r2SCAN gives hollandite-type KIr4O8 (space group #12) (remark: the magnetic order is undecided) a total magnetic moment per atom of 0.0 Bohr magnetons per atom.